First-principles data

r2SCAN predicts that an unsupported 0.7-nm-thick nanosheet with (110) faces, made of Nb (niobium) (space group Im-3m) (thickness: 3 atomic layers, top-side adsorbate: ordered N at 6.4 atoms/nm², temperature: 300 K, transport direction: [001]) (remark: not checked against measurements) has a ballistic conductance per width (Fermi level shifted by -0.2 eV) of 10.7 G₀/nm, a ballistic conductance per width (Fermi level shifted by -0.1 eV) of 10.8 G₀/nm, a ballistic conductance per width (Fermi level shifted by +0.1 eV) of 10.4 G₀/nm and a ballistic conductance per width (Fermi level shifted by +0.2 eV) of 11.0 G₀/nm.